DFT results

pyrite-type titanium dioxide was studied in GW (G₀W₀@PBE), where its calculated band gap equals 2.59 eV. Measurements on TiO2 (phase not stated) find a band gap of 3.2 eV (bulk).
Within DFT-r2SCAN, a (1 0 0) slab of ordered Sc0.6Al0.4N [C2/m] (4.4 Å thick) is found to have a calculated band gap of 0.00 eV.
Within HSE06@PBE, a (10-10) slab of ordered Ge0.75Si0.25 [P6_3mc] (6.8 Å layer with hydrogen surface passivation) is found to have a calculated band gap of 1.74 eV.
zirconium trialuminide (ZrAl3) [Fmmm] was studied in DFT-PBEsol (remark: doubtful: it relaxed to a cell whose proportions differ from the given one's by over 8%), where its calculated band gap equals 0.00 eV. Experimentally, ZrAl3 (tetragonal, I4/mmm) has a band gap of 0 eV (a metal, no gap).